Calculated properties

Crystal, Space group, Case, Functional, Remark, Result, expt.
zinc telluride, #181, -2% (10-10) biaxial strain, GW (G0W0 from HSE06), -, computed band gap 1.50 eV, "unstrained ZnTe (sphalerite, F-43m): band gap = 2.25 eV (at Γ)"
Fe2Co, #139, -, RPA@PBEsol, doubtful: it includes the strain energy of another functional's geometry, formation energy -0.09 eV/atom, -